Calculated properties

When a neutral Cd antisite on the Zn site (Cd_{Zn}) (site 2 of 2) in orthorhombic ordered Zn0.75Cd0.25As2 (space group C222, no. 21) (24 atoms per supercell, pure elements as reference) is calculated with PBEsol, the formation energy is 0.2 eV.
We ran PBE on a neutral Ta antisite on the Hf site (Ta_{Hf}) in orthorhombic C5 Hf2 Ta3 (space group Immm, no. 71) (30 atoms per supercell, pure elements as reference) (remark: doubtful: it includes the strain energy of another functional's geometry) and found that its formation energy is 0.8 eV.
We ran r²SCAN on the neutral Nb vacancy (V_{Nb}) (site 1 of 3) in orthorhombic Mo1 Nb1 (space group Cmm2, no. 35) (Nb-rich environment, 24 atoms per supercell) and found that its formation energy is 3.4 eV.
When the neutral Se vacancy (V_{Se}) (next to 4 Cd) in trigonal ordered Cd0.5Zn0.5S0.5Se0.5 (space group P3m1, no. 156) (32 atoms per supercell, pure elements as reference) is calculated with PBE (remark: doubtful), the formation energy is 2.0 eV.
We ran optB88-vdW on the neutral Se vacancy (V_{Se}) (site 1 of 4) in trigonal ordered W0.25Mo0.75SSe (space group P3m1, no. 156) (36 atoms per supercell, pure elements as reference) (remark: doubtful: it includes the strain energy of another functional's geometry) and found that its formation energy is 2.2 eV.
When the neutral Cr vacancy (V_{Cr}) in rhombohedral Cr1 Fe1 O3 (space group R-3, no. 148) (40 atoms per supercell, pure elements as reference) is calculated with r²SCAN+rVV10, the formation energy is 6.9 eV.
When the neutral In vacancy (V_{In}) in tetragonal AgInSe2 (32 atoms per supercell, pure elements as reference) is calculated with r²SCAN, the formation energy is 4.0 eV.
We ran r²SCAN on the neutral Ti vacancy (V_{Ti}) in rhombohedral Ge1 Pt1 Ti1 (space group R3m, no. 160) (24-atom supercell at -0.5% equibiaxial strain parallel to (111), pure elements as reservoirs) and found that its formation energy is 4.5 eV.
When the neutral La vacancy (V_{La}) (site 5 of 5) in trigonal La5 O9 Y1 (space group P3m1, no. 156) (45 atoms per supercell, pure elements as reference) is calculated with PBE, the formation energy is 11.8 eV.
We ran MACE-MPA-0+D3(BJ) (machine-learned potential) on the neutral Cl vacancy (V_{Cl}) (site 2 of 2) in monoclinic Bi1 Cl1 (space group C2/m, no. 12) (Cl-rich environment, 24 atoms per supercell) and found that its formation energy is 2.4 eV.
We ran PBE+D3(BJ) on the neutral O vacancy (V_{O}) (next to 2 Mg and 2 Zn) in orthorhombic ordered Mg0.25Zn0.75O (space group Amm2, no. 38) (32 atoms per supercell, pure elements as reference) (remark: doubtful: it includes the strain energy of another functional's geometry) and found that its formation energy is 5.0 eV.
When a neutral Al vacancy (site 1 of 3) in GaAl5N6 (space group R3) (48-atom cell, from the pure elements) is calculated with revPBE+D3(BJ) (remark: doubtful: it includes the strain energy of another functional's geometry), the formation energy is 9.4 eV.
We ran PBEsol on a neutral Ga self-interstitial (Ga_{i}) in orthorhombic ordered Ga0.75Al0.25As (space group Amm2, no. 38) (32 atoms per supercell, pure elements as reference) (remark: doubtful) and found that its formation energy is 3.0 eV.
We ran SCAN on a neutral W antisite on the Mo site (W_{Mo}) (site 2 of 3) in orthorhombic ordered W0.25Mo0.75S2 (space group Pmm2, no. 25) (24 atoms per supercell, pure elements as reference) (remark: doubtful: it includes the strain energy of another functional's geometry) and found that its formation energy is 0.3 eV.
When a neutral Sb antisite on the Al site (Sb_{Al}) in orthorhombic Al1 Sb1 (space group Cmc21, no. 36) (biaxially strained by +1.2% in the (11-20) plane, supercell of 32 atoms, aluminum-rich) is calculated with PBE, the formation energy is 1.7 eV.
We ran PBE on the neutral Cd vacancy (V_{Cd}) (next to 1 S and 3 Se) in trigonal Cd3 S2 Se1 (space group P3m1, no. 156) (24 atoms per supercell, pure elements as reference) and found that its formation energy is 3.4 eV.
When the neutral La vacancy (V_{La}) in orthorhombic La1 N4 Sc3 (space group Cmmm, no. 65) (32 atoms per supercell, pure elements as reference) is calculated with PBE, the formation energy is 6.2 eV.
When the neutral Ga vacancy (V_{Ga}) in rhombohedral ordered In0.75Ga0.25P0.25As0.75 (space group R3m, no. 160) (32 atoms per supercell, pure elements as reference) is calculated with MACE-MPA-0+D3(BJ) (machine-learned potential), the formation energy is 2.4 eV.
We ran PET-OMat-S (machine-learned potential) on the neutral Sc vacancy (V_{Sc}) in monoclinic Ag2 Li2 Sc1 (space group C2/m, no. 12) (30 atoms per supercell, pure elements as reference) and found that its formation energy is 0.6 eV.
When a neutral Si interstitial in Si3Ge (space group Imm2) (32-atom cell, Si-rich) is calculated with PET-MAD-S 1.6 (machine-learned potential), the formation energy is 3.7 eV.
When the neutral Cu vacancy (V_{Cu}) in chalcopyrite CuGaS2 (32 atoms per supercell, pure elements as reference) is calculated with vdW-DF-C09 (remark: doubtful: it includes the strain energy of another functional's geometry), the formation energy is 0.6 eV.
When the neutral Ga vacancy (V_{Ga}) (site 2 of 3) in trigonal Al2 Ga3 In1 N6 (space group P3m1, no. 156) (36 atoms per supercell, pure elements as reference) is calculated with PBE, the formation energy is 6.8 eV.
When the neutral S vacancy (V_{S}) (site 2 of 3) in trigonal S3 Se1 Sn1 Ti1 (space group P3m1, no. 156) (24 atoms per supercell, pure elements as reference) is calculated with PBE+D3(BJ), the formation energy is 3.0 eV.
When a neutral Al antisite on the In site (Al_{In}) (site 1 of 3) in monoclinic ordered In0.5Al0.5Se (space group Cm, no. 8) (36 atoms per supercell, pure elements as reference) is calculated with MS2 (remark: doubtful: it includes the strain energy of another functional's geometry), the formation energy is -0.6 eV.
When the neutral Nb vacancy (V_{Nb}) in orthorhombic C3 Nb1 Ta2 (space group Immm, no. 71) (30 atoms per supercell, pure elements as reference) is calculated with PBE, the formation energy is 3.8 eV.
When a neutral F interstitial (F_{i}) in trigonal S1 Se1 Sn1 (space group P3m1, no. 156) (24 atoms per supercell, pure elements as reference) is calculated with optB88-vdW (remark: doubtful: it includes the strain energy of another functional's geometry), the formation energy is -1.6 eV.
We ran WC on a neutral Se-on-S antisite in Hg2SSe (space group P3m1) (36-atom cell, from the pure elements) (remark: doubtful: it includes the strain energy of another functional's geometry) and found that its formation energy is 0.0 eV.
When a neutral In antisite on the Al site (In_{Al}) (6-fold site) in monoclinic Al1 In1 O3 (space group Cm, no. 8) (30 atoms per supercell, pure elements as reference) is calculated with r²SCAN, the formation energy is 3.7 eV.
When a neutral Se antisite on the S site (Se_{S}) (site 1 of 3) in trigonal ordered NbS1.5Se0.5 (space group P3m1, no. 156) (24 atoms per supercell, pure elements as reference) is calculated with PBE (remark: doubtful: it includes the strain energy of another functional's geometry), the formation energy is 0.4 eV.
We ran MACE-MPA-0 (machine-learned potential) on a neutral C vacancy (site 3 of 4) in MoSi3C4 (space group P3m1) (32-atom cell, from the pure elements) and found that its formation energy is 0.9 eV.
We ran PBEsol on the neutral O vacancy (V_{O}) (site 1 of 2) in rhombohedral ordered Al1.5Ga0.5O3 (space group R3, no. 146) (40 atoms per supercell, pure elements as reference) and found that its formation energy is 6.7 eV.
When a neutral Se-on-S antisite in Hf2SSe3 (space group P3m1) (under -2% of biaxial strain in the (0001) plane, 24-atom cell, from the pure elements) is calculated with PBE (remark: doubtful: it includes the strain energy of another functional's geometry), the formation energy is 0.5 eV.